Calculated properties

[vdW-DF2] barium indium niobate in P4/mmm, (001) biaxial strain, ε = +0.5%: CBM effective mass = 0.47 m₀
[LDA] BiSbSe2Te in R3m (remark: doubtful: the gap is so narrow that the bands may be inverted): CBM effective mass = 0.10 m₀
[PBE+D3(BJ)] Mg2Cd2ZnHgTe6 in C2, +1% biaxial (100) strain at constant perpendicular cell length: CBM effective mass = 0.07 m₀
[PBEsol] Sr2SnTiO6 in Fm-3m, under 15 GPa pressure (remark: doubtful): CBM effective mass = 2.92 m₀
[PBEsol] Li2NbBiO6 in R3: CBM effective mass = 0.62 m₀
[r²SCAN] Tl3B2Ta2NbO12 in Amm2, fixed K3B2Ta2NbO12 cell: CBM effective mass = 0.73 m₀
[PBE] Pb2SbBr in P3m1, (0001) biaxial strain, ε = +0.75%: CBM effective mass = 0.37 m₀
[r²SCAN] Mg5ZnO6 in Cmmm: CBM effective mass = 0.35 m₀